| Formula | Symmetry | System | Method | Surface energy per unit area [J m⁻²] |
|---|---|---|---|---|
| Mg7Au2In | I4/mmm | (114) surface | r2SCAN+rVV10 | 0.94 |